{"formula": "Y3MnAl3Si2", "sg": "P-62m", "xc": "MS2", "density of states within about 0.2 eV of the Fermi level [states/eV per atom]": 0.434, "spin polarisation near the Fermi level [%]": -33.09, "largest spin moment on one atom [μB]": 2.582}